{"formula": "K2Co3V2O10H2", "sg": "#12", "xc": "r2SCAN+U", "bulk modulus [GPa]": 70}
{"formula": "In2CoLa6", "sg": "#12", "xc": "r2SCAN, harmonic", "lowest optical phonon at Γ (negative if imaginary) by r2SCAN [cm⁻¹]": -37, "highest phonon at Γ without the LO shift by r2SCAN [cm⁻¹]": 159, "lowest phonon among the waves that double the cell (negative if imaginary) by r2SCAN [cm⁻¹]": 24, "most imaginary phonon (negative, or 0 if there is none) by r2SCAN [cm⁻¹]": -37, "top of the phonon spectrum by r2SCAN [cm⁻¹]": 163}
{"formula": "W8ZrAl15O48", "sg": "#1", "xc": "HSE06", "density [g/cm³]": 6.69, "energy above competing phases [meV/atom]": 100}
{"formula": "Ga2Zn3CdAg2S8", "sg": "#1", "xc": "HSE06", "net magnetic moment [μB per atom]": 0.00}